First-principles data

formula & symmetry & system & method & remark & result \\
\hline
NbV2In & P4/mmm & - & r2SCAN & - & unit-cell edge length a 3.265 angstrom; unit-cell parameter c 6.194 angstrom; density 7.788 g cm⁻³; ⟨d$_{NN}$⟩ 2.729 angstrom; average nearest-neighbor distance around Nb (CN = 9) 2.720 angstrom; average nearest-neighbor distance around V (CN = 9) 2.775 angstrom \\
GePtS$_{3}$Se & No. 12 & - & PBEsol & - & heat of formation -0.40 eV atom⁻¹ \\
Hf3TiRh4As4 & P-43m & - & PET-OMat-S (machine-learned potential) & - & V/N 18.3 Å3/atom \\
Mg$_{2}$La$_{2}$CuAgP$_{4}$ & No. 8 & - & r2SCAN & - & unit-cell edge length a 15.73 angstrom; length of lattice vector b 4.207 angstrom; unit-cell parameter c 7.290 angstrom; density 4.829 g cm⁻³; ⟨d$_{NN}$⟩ 2.603 angstrom; interaxial angle β in the conventional cell 117.6 ° \\
ZnO & - & shear strain of +4.5% between the [1-100] and [11-20] directions & Tersoff (force field) & - & min. optical phonon freq. at Γ (imag. as negative) 121.0 1/cm \\
FrK$_{3}$Br$_{4}$ & No. 65 & - & r2SCAN+SOC & doubtful & harmonic mean of the directional hole effective masses 1.369 m_0 \\
Cd$_{2}$Zn$_{2}$Se$_{3}$Te & No. 8 & - & HSE06 & - & calculated smallest valence-to-conduction band gap at the same k-point 1.698 eV \\
ZrW$_{2}$S$_{5}$Se & No. 8 & under biaxial strain of +2.25% in the (001) plane & r2SCAN+rVV10 & without LO-TO splitting & highest-frequency Γ mode without LO–TO splitting 421 1/cm \\
LiAgPb2Cl6 & R3 & - & MACE-MPA-0 (machine-learned potential) & - & isotropic shear modulus μ (Hill approximation) 5.50 GPa; isotropic Young's modulus in the Voigt–Reuss–Hill (VRH) scheme 15.25 GPa; elastic stiffness coefficient c$_{11}$ 32.37 GPa; elastic stiffness coefficient c$_{12}$ 22.81 GPa; elastic stiffness coefficient c$_{13}$ 16.83 GPa; elastic stiffness coefficient c$_{33}$ 27.27 GPa \\
VNb2Pt & P42/mmc & - & PET-OMat-S (machine-learned potential) & - & elastic stiffness coefficient c$_{44}$ 67.93 GPa; ν$_{H}$ 0.310; polycrystalline longitudinal sound velocity 5.452 km/s; transverse acoustic velocity v$_{T}$ in polycrystalline form 2.860 km/s; Debye temperature from elastic constants 374.4 K \\
Cd$_{2}$HfO$_{4}$ & No. 12 & under biaxial strain of +2.25% in the (001) plane & optB88-vdW & - & V/N 14.1 Å3/atom \\
Ga$_{2}$AlSbTe$_{3}$ & No. 8 & - & PBEsol & - & V/N 30.3 Å3/atom \\